Computed values

[r²SCAN+rVV10] Sc₂InS(101̄0) in #194: E_vac − E_F = 3.43 eV